1. Ta(CH3)3Cl2 adsorbed on Al-terminated Al3Ta(110) precovered with 17.2 Al per nm², 1.4 nm² cell: rev-vdW-DF2 d_Ta–C of the adsorbed species 2.15 Å, longest Ta–Cl bond in the adsorbed species 2.34 Å